First-principles data

LiScF4 in I41/a, (112) surface, ending in F over F and F
functional: r²SCAN
surface relaxation Δz of the outer F atoms (relative to the slab center, outward positive): -0.02 angstrom

tetragonal Mg2Sc3(001) in P4/mmm, tetragonal, terminated by Sc over Sc and Sc
functional: r²SCAN
work function: 2.93 eV

LaErS3 in P21/m, (001) surface, ending in La over S, from the bulk band edges
functional: r²SCAN
remark: 4f levels left out
IP: 4.73 eV

monoclinic TiLi2O3(001), terminated by half a layer of Li over 3 O, from the bulk band edges
functional: r²SCAN
electron affinity: 0.72 eV

monoclinic Be2Si2As3P in C2, monoclinic, H_i
functional: HSE06
transition level ε(+1/-1) measured from the VBM: 1.00 eV
transition level ε(+1/-1) measured down from the CBM: 0.60 eV

Mg2InGa2 in P4/mbm, (100) surface, ending in Ga over Mg
functional: r²SCAN
work function: 3.90 eV

monoclinic SnMgAsP(110) in Cc, monoclinic, terminated by half a layer of As over Mg, from the bulk band edges
functional: HSE06
electron affinity: 3.44 eV

orthorhombic In4IrLa(100) in Cmcm, orthorhombic, terminated by In4IrLa over In4IrLa
functional: r²SCAN
surface relaxation Δz of the outer Ir atoms (relative to the slab center, outward positive): -0.21 angstrom
surface relaxation Δz of the outer La atoms (relative to the slab center, outward positive): -0.14 angstrom